Calculations on the gas-phase dissociative electron attachment e⁻ + IrH(chd) → Ir(chd)⁻ + H (chd: 1,3-cyclohexadiene) with ωB97M-V//ωB97X-D3(BJ) (remark: not checked against measurements) yield a thermochemical threshold energy at 0 K of 3.12 eV.

Calculations on the gas-phase dissociative ionization e⁻ + BH2(tBu) → BH(tBu) + H⁺ + 2 e⁻ with PBE0-D3(BJ)//ωB97X-D3(BJ) (remark: not checked against measurements) yield a thermochemical threshold energy at 0 K of 17.91 eV.

Calculations on the gas-phase dissociative ionization e⁻ + CoCl2(NMe3) → CoCl2 + NMe3⁺ + 2 e⁻ with PBE0-D3(BJ)//ωB97X-D3(BJ) (remark: not checked against measurements) yield a thermochemical threshold energy at 0 K of 8.86 eV.

Calculations on the gas-phase ion-pair formation e⁻ + AlH(SH) → AlH⁺ + SH⁻ + e⁻ with PBE0-D3(BJ)//ωB97X-D3(BJ) (remark: not checked against measurements) yield a thermochemical threshold energy at 0 K of 8.71 eV.

With r2SCAN-D4//ωB97X-D3(BJ), we obtain for the gas-phase dissociative electron attachment e⁻ + InF3(NCMe) → InF3⁻ + MeCN (NCMe: acetonitrile) (remark: not checked against measurements) a thermochemical threshold energy at 0 K of -1.42 eV.

Calculations on the gas-phase dissociative ionization e⁻ + RuCl3Br → RuCl3 + Br⁺ + 2 e⁻ with ωB97M-V//ωB97X-D3(BJ) (remark: not checked against measurements; a ground state's spin is unsure) yield a thermochemical threshold energy at 0 K of 13.53 eV.

Calculations on the gas-phase ion-pair formation e⁻ + TiCp(OMe)3 → Ti(OMe)3⁺ + Cp⁻ + e⁻ with ωB97M-V//ωB97X-D3(BJ) (remark: not checked against measurements) yield a thermochemical threshold energy at 0 K of 7.82 eV.

Calculations on dissociative ionization of gas-phase SnFI by electron impact to give SnF⁺ + I + 2e⁻ with PBE0-D3(BJ)//ωB97X-D3(BJ) (remark: not checked against measurements) yield a thermochemical threshold energy at 0 K of 10.13 eV.

Calculations on the gas-phase ion-pair formation e⁻ + RuCl2Br2 → RuClBr2⁺ + Cl⁻ + e⁻ with PBE0-D3(BJ)//ωB97X-D3(BJ) (remark: not checked against measurements; a ground state's spin is unsure) yield a thermochemical threshold energy at 0 K of 8.13 eV.

Calculations on dissociative ionization of gas-phase HfF(NH₃) by electron impact to give Hf(NH₃)⁺ + F + 2e⁻ with PBE0-D3(BJ)//ωB97X-D3(BJ) (remark: not checked against measurements) yield a thermochemical threshold energy at 0 K of 12.34 eV.

With CCSD(T)//ωB97X-D3(BJ), we obtain for the gas-phase dissociative ionization e⁻ + InCl3(NH3) → InCl2(NH3)⁺ + Cl + 2 e⁻ (remark: not checked against measurements) a thermochemical threshold energy at 0 K of 11.01 eV.

Calculations on the gas-phase dissociative electron attachment e⁻ + Si(nPr) → Si⁻ + nPr with ωB97M-V//ωB97X-D3(BJ) (remark: not checked against measurements) yield a thermochemical threshold energy at 0 K of 1.58 eV.

Calculations on the gas-phase dissociative ionization e⁻ + SiF3(SMe) → SiF3 + SMe⁺ + 2 e⁻ with ωB97M-V//ωB97X-D3(BJ) (remark: not checked against measurements) yield a thermochemical threshold energy at 0 K of 13.25 eV.

With PBE0-D3(BJ)//ωB97X-D3(BJ), we obtain for the gas-phase dissociative ionization e⁻ + BMe2(NHtBu) → BMe(NHtBu) + CH3⁺ + 2 e⁻ (remark: not checked against measurements) a thermochemical threshold energy at 0 K of 14.14 eV.

Calculations on the gas-phase dissociative electron attachment e⁻ + MoMeCl → MoMe + Cl⁻ with CCSD(T)//ωB97X-D3(BJ) (remark: not checked against measurements) yield a thermochemical threshold energy at 0 K of 0.48 eV.

Calculations on the gas-phase DEA channel GeH(NH₂) + e⁻ → GeH⁻ + NH₂ with B2GP-PLYP-D3(BJ)//ωB97X-D3(BJ) (remark: not checked against measurements) yield a thermochemical threshold energy at 0 K of 2.68 eV.

Calculations on Ti⁺ production in the gas phase through e⁻ + TiS → Ti⁺ + S + 2e⁻ with PBE0-D3(BJ)//ωB97X-D3(BJ) (remark: not checked against measurements) yield a thermochemical threshold energy at 0 K of 11.32 eV.

With B2GP-PLYP-D3(BJ)//ωB97X-D3(BJ), we obtain for the gas-phase dissociative ionization e⁻ + nBuNH2 → nBu⁺ (rearranged) + NH2 + 2 e⁻ (parent molecule: butylamine) (remark: this method's mean absolute error is over its lab check's limit) a thermochemical threshold energy at 0 K of 10.55 eV.

With r2SCAN-D4//ωB97X-D3(BJ), we obtain for the gas-phase dissociative ionization e⁻ + CHFBrI → CHBrI + F⁺ + 2 e⁻ a thermochemical threshold energy at 0 K of 21.92 eV.

Calculations on the gas-phase ion-pair formation e⁻ + SbF2Cl → SbF2⁺ + Cl⁻ + e⁻ with B2GP-PLYP-D3(BJ)//ωB97X-D3(BJ) (remark: not checked against measurements) yield a thermochemical threshold energy at 0 K of 8.68 eV.

With CCSD(T)//ωB97X-D3(BJ), we obtain for the gas-phase dissociative ionization e⁻ + EtCOMe → CH3CH2CO + CH3⁺ + 2 e⁻ (parent molecule: 2-butanone) a thermochemical threshold energy at 0 K of 13.37 eV.

Calculations on the gas-phase dissociative ionization e⁻ + Cu(PMe3) → Cu⁺ + PMe3 + 2 e⁻ with B2GP-PLYP-D3(BJ)//ωB97X-D3(BJ) (remark: not checked against measurements) yield a thermochemical threshold energy at 0 K of 8.73 eV.

With ωB97M-V//ωB97X-D3(BJ), we obtain for the gas-phase dissociative ionization e⁻ + Co(OH) → Co + OH⁺ + 2 e⁻ (remark: not checked against measurements; spin-contaminated) a thermochemical threshold energy at 0 K of 16.73 eV.

With ωB97M-V//ωB97X-D3(BJ), we obtain for the process CHBrI(g) + e⁻ → CBrI(g) + H⁺(g) + 2e⁻ (remark: not checked against measurements) a thermochemical threshold energy at 0 K of 17.29 eV.